DFT results

NbFeB (P31m, No. 157) was studied in DFT (PBE), where its density of states within about 0.4 eV of the Fermi energy equals 0.582 states/eV per atom, its spin polarization P close to the Fermi level equals 12.83 % and its largest local spin magnetic moment μ_spin equals 0.392 μB.

RuNiCu2Al4 (Cmmm, No. 65) was studied in r2SCAN meta-GGA, where its density of states within about 0.4 eV of the Fermi energy equals 0.364 states/eV per atom.